Calculated properties

## Mg<sub>2</sub>FeO<sub>4</sub> (magnesium iron oxide) (space group #141), Co-on-Mg substitution (Co<sub>Mg</sub>), substituted fraction x = 1/8
HSE06 hybrid DFT results
remark: doubtful
total magnetization of the cell: 17 μ_B
maximum spin magnetic moment on a single atom: 3.981 μ_B